First-principles data

Task: estimate the r²SCAN+rVV10 result for Mo2Sb3P2 (Pmmm).
Answer: volume per atom 21.2 Å³ per atom